[RPBE//rev-vdW-DF2] the reaction ring-C5* → CCCCC* on Rh(111), ring-C5: a ring of bare carbon atoms: activation energy from the adsorbed reactant = 0.29 eV
[B2GP-PLYP-D3(BJ)//ωB97X-D3(BJ)] HfCl₂(OH)⁺ formation from gas-phase HfCl₃(OH) (e⁻ + HfCl₃(OH) → HfCl₂(OH)⁺ + Cl + 2e⁻) (remark: not checked against measurements): thermochemical threshold at 0 K = 12.63 eV
[ωB97M-V//ωB97X-D3(BJ)] gaseous AlCl(OSiMe3)⁻, anion of: chloro(trimethylsiloxo)aluminium: ground state multiplicity M = 1
[HSE06 (relaxed in HSE06)] substitutional nitrogen impurity (N_O) in amorphous In-Ga-Zn-O of composition In:Ga:Zn = 2:2:1, O site, original bond lengths 1.89 Å (Ga), 2.08 Å (In), 2.09 Å (In) (remark: a learned potential made the glass; not checked against measurements, and a related check on crystals missed; one site in one model): trap depth Ec − Et (+1/0) = 0.05 eV, trap depth Ec − Et (0/-1) = 1.20 eV, trap level Et − Ev (+1/-1) = 2.04 eV, trap level Et − Ev (+1/0) = 2.62 eV, trap level Et − Ev (0/-1) = 1.47 eV
[DFT (r2SCAN)] zinc at the coincidence-lattice interface of copper (111) with the nitrogen-terminated (0001) face of WC-type TaN, Γ = 1/0.66 atoms/nm², 4:3 interface supercell, twisted by 30°, TaN lattice strained -0.6% and -0.6% (remark: not checked against measurements; an idealized interface, with no sites tried inside the TaN; the fracture surfaces are metastable): free-surface segregation energy of a solute from a substitutional site in bulk Cu to the Cu fracture surface (negative if bound) = -0.25 eV
[LAK on r2SCAN geometries] a-InGaZnO (In:Ga:Zn = 3:2:1), Ga atom (bonded to 4 O; 2.44 Å from the defect) at an O vacancy holding one H (charge -1; as H on metal; the missing O was bonded to 3 In and 1 Ga; nearest metals Ga at 1.6 Å, In at 1.7 Å, In at 2.3 Å, In at 2.5 Å and Ga at 3.7 Å) (remark: such values missed their lab check; a learned potential made the glass; it may ionize in a larger cell; metals trap two of the electrons, and in HSE06 such forms are almost never as stable as charge +1): NQCC C_Q for Ga-71 = -19.0 MHz
[DFT (PBEsol)] zincblende Ge₀.₅Si₀.₅, Li interstitial, modeled as ordered, charge state q = +1: separation between the lithium atom and each of its 4 nearest germanium atoms = 2.49 angstrom, Li–Ge stretching force constant for the 4 nearest Ge neighbors = 2.4 eV/Å², separation between the lithium atom and each of its 6 nearest silicon atoms = 2.80 angstrom, Li–Si stretching force constant for the 6 nearest Si neighbors = 0.8 eV/Å²
[LAK on r2SCAN geometries] hexagonal SiC (4H, P6₃mc) containing 3.8×10²⁰ Sn atoms/cm³ in place of 0.781% of the C atoms, neutral dopants periodically arranged on hexagonal sites (4 Si neighbors, symmetry 3m), undoped lattice constants from r2SCAN, SOC omitted (remark: not checked against measurements; another form is close in energy, and other methods may prefer it): host-core-aligned shift of the valence band maximum (VBM) with doping = -0.067 eV, VBM spectral weight = 90 %, atom-projected weight of Sn at the valence band edge EV = 0.6 %, host-core-aligned shift of the conduction band minimum (CBM) with doping = -0.034 eV, spectral weight PKm(k) of the conduction band edge state = 93 %, Sn character at the bottom of the conduction band = 1.7 %
[r2SCAN-D4//ωB97X-D3(BJ)] the gas-phase ion-pair formation e⁻ + SbH2(SMe) → SbH(SMe)⁺ + H⁻ + e⁻ (remark: not checked against measurements): thermochemical threshold at 0 K = 9.33 eV
[DFT (r2SCAN)] W (space group Im3̄m), free-standing [100] nanowire (d = 1.01 nm), periodic cell containing 16 atoms: mean change in bond length after relaxation, relative to the as-cut structure = -2.2 %, maximum internuclear distance across the wire = 9.0 angstrom
[DFT (PBEsol)] La/Ga co-doped SrTiO₃ perovskite (1 La replacing Sr and 1 Ga replacing Ti per 8 f.u.), P1, one SQS, σij = 0, pseudocubic frame with a ≤ b ≤ c (remark: not checked against measurements): a-axis length = 3.876 angstrom, b-axis lattice constant = 3.886 angstrom, unit-cell edge length c = 3.901 angstrom, volume per f.u. = 58.77 Å3, mean interoctahedral B–X–B bond angle = 168.9 deg, largest deviation of α, β or γ from 90° = 0.2 deg
[RPBE//rev-vdW-DF2] the reaction Al(CH3CH(CH2)CH3)Cl* → AlCl* + CH3CH(CH2)CH3* on Al/Ir-terminated IrAl(110) (remark: this method puts whole depositions too far uphill): reaction energy for separately adsorbed reactants and products = -0.15 eV